{"compound": "D03 Ta₃W", "system": "dilute Sn impurity", "method": "r²SCAN", "heat of solution of Sn [eV]": -0.13, "heat of solution of Sn at saturation [eV]": 0.57, "change of volume by one atom of Sn [Å³]": 5.3}
{"compound": "HfTi₅N₅", "space_group": "C2/m", "system": "dilute Sn impurity", "method": "r²SCAN", "heat of solution of Sn [eV]": 4.59, "heat of solution of Sn at saturation [eV]": 5.04, "change of volume by one atom of Sn [Å³]": 6.5}
{"compound": "Ti₅N₂", "space_group": "C2/c", "system": "dilute Sn impurity", "method": "r²SCAN", "heat of solution of Sn [eV]": 1.54, "heat of solution of Sn at saturation [eV]": 2.86, "change of volume by one atom of Sn [Å³]": 4.1}
{"compound": "Nb₂V₂C₃", "space_group": "C2/m", "system": "dilute Sn impurity", "method": "r²SCAN", "heat of solution of Sn [eV]": 4.41, "heat of solution of Sn at saturation [eV]": 4.50, "change of volume by one atom of Sn [Å³]": 2.8}
{"compound": "NbFeSi₂", "space_group": "Pbam", "system": "dilute Sn impurity", "method": "r²SCAN", "heat of solution of Sn [eV]": 1.34, "heat of solution of Sn at saturation [eV]": 1.34, "change of volume by one atom of Sn [Å³]": 9.7}
{"compound": "Nb₅N₆", "space_group": "P6₃/mcm", "system": "dilute Sn impurity", "method": "r²SCAN", "heat of solution of Sn [eV]": 2.53, "heat of solution of Sn at saturation [eV]": 2.53, "change of volume by one atom of Sn [Å³]": 3.2}
{"compound": "ScZr₅N₄", "space_group": "C2/m", "system": "dilute Sn impurity", "method": "r²SCAN", "heat of solution of Sn [eV]": 2.24, "heat of solution of Sn at saturation [eV]": 3.58, "change of volume by one atom of Sn [Å³]": 0.4}
{"compound": "Zr₃C", "space_group": "R-3m", "system": "dilute Sn impurity", "method": "r²SCAN", "heat of solution of Sn [eV]": -2.23, "heat of solution of Sn at saturation [eV]": -0.49, "change of volume by one atom of Sn [Å³]": -3.0}
{"compound": "Sc₂Hf₃N₄", "space_group": "P-3m1", "system": "dilute Sn impurity", "method": "r²SCAN", "heat of solution of Sn [eV]": 2.15, "heat of solution of Sn at saturation [eV]": 3.10, "change of volume by one atom of Sn [Å³]": 1.4}
{"compound": "FeCo₆", "space_group": "C2/m", "system": "dilute Sn impurity", "method": "r²SCAN", "heat of solution of Sn [eV]": 1.05, "heat of solution of Sn at saturation [eV]": 1.05, "change of volume by one atom of Sn [Å³]": 8.5}
{"compound": "Hf₂NbC₂", "space_group": "C2/c", "system": "dilute Sn impurity", "method": "r²SCAN", "heat of solution of Sn [eV]": 3.91, "heat of solution of Sn at saturation [eV]": 4.82, "change of volume by one atom of Sn [Å³]": 0.5}
{"compound": "cubic Laves phase TiCr₂", "system": "dilute Sn impurity", "method": "r²SCAN", "heat of solution of Sn [eV]": 0.64, "heat of solution of Sn at saturation [eV]": 1.96, "change of volume by one atom of Sn [Å³]": 2.3}
{"compound": "ordered Ta₀.₂₅Nb₀.₇₅C", "space_group": "Cmmm", "system": "dilute Sn impurity", "method": "r²SCAN", "heat of solution of Sn [eV]": 4.16, "heat of solution of Sn at saturation [eV]": 4.16, "change of volume by one atom of Sn [Å³]": 3.9}
{"compound": "Ti₃Si", "space_group": "P6₃/mmc", "system": "dilute Sn impurity", "method": "r²SCAN", "heat of solution of Sn [eV]": -1.19, "heat of solution of Sn at saturation [eV]": 0.13, "change of volume by one atom of Sn [Å³]": 9.8}
{"compound": "Co₇Pt", "space_group": "Fm-3m", "system": "dilute Sn impurity", "method": "r²SCAN", "heat of solution of Sn [eV]": 0.40, "heat of solution of Sn at saturation [eV]": 1.15, "change of volume by one atom of Sn [Å³]": 7.7}
{"compound": "GaTi₃N₂", "space_group": "P6₃/mmc", "system": "dilute Sn impurity", "method": "r²SCAN", "heat of solution of Sn [eV]": -0.32, "heat of solution of Sn at saturation [eV]": -0.13, "change of volume by one atom of Sn [Å³]": 4.0}
{"compound": "Fe₃Co₄Ge₂", "space_group": "P-3m1", "system": "dilute Sn impurity", "method": "r²SCAN", "heat of solution of Sn [eV]": 0.82, "heat of solution of Sn at saturation [eV]": 0.82, "change of volume by one atom of Sn [Å³]": 7.2}